{"formula": "NaInSnO4", "sg": "Pmc21", "xc": "SevenNet-l3i5 (machine-learned potential)", "formation energy [eV/atom]": -1.6}
{"formula": "RuRhAl2", "sg": "P4/mmm", "xc": "DFT-PBEsol", "formation energy [eV/atom]": -0.9}
{"formula": "Cd2SSe", "sg": "R3m", "xc": "DFT (LDA)", "remark": "doubtful: it includes the strain energy of another functional's geometry", "formation energy [eV/atom]": -0.6}
{"formula": "wurtzite zinc sulfide", "sg": "P6_3mc", "case": "initialized in the wurtzite phase", "xc": "DFT-r2SCAN", "formation energy [eV/atom]": -1.0, "measured": "ZnS (phase not stated): formation enthalpy = -202.9 kJ/mol, or -1.051 eV/atom (298 K)"}
{"formula": "In3GaTeSe3", "sg": "P3m1", "xc": "PBEsol+D3(BJ)", "remark": "doubtful: it includes the strain energy of another functional's geometry", "formation energy [eV/atom]": -0.4}
{"formula": "Au2Ag", "sg": "P6_3/mmc", "xc": "optB88-vdW", "remark": "doubtful: it includes the strain energy of another functional's geometry", "formation energy [eV/atom]": 0.1}
{"formula": "ZrTi2N3", "sg": "C2/m", "case": "chemically ordered, C2/m", "xc": "LAK", "remark": "doubtful: it includes the strain energy of another functional's geometry", "formation energy [eV/atom]": -1.8}
{"formula": "ordered PbSe0.2Te0.8", "sg": "C2/m", "xc": "PET-OMat-S (machine-learned potential)", "formation energy [eV/atom]": -0.4}